Computed values

monoclinic ZrO2 (P21/c) / r²SCAN, quasi-harmonic to first order / r²SCAN linear thermal expansion coefficient α_c at 300 K: 9.7 ppm/K [observed: linear thermal expansion coefficient = 8 10⁻⁶/K (monoclinic (baddeleyite), 293 to 1353 K)]